Computed values

Crystal	Space group	System	Theory	Result
Zn5MgO6	C2/m	-	DFT-PBEsol	atomic volume 9.6 Å³ per atom
CoB	I41/amd	(110) surface, 4.1 Å film	DFT-PBEsol	DOS within ~0.2 eV of E_F 0.645 states/eV per atom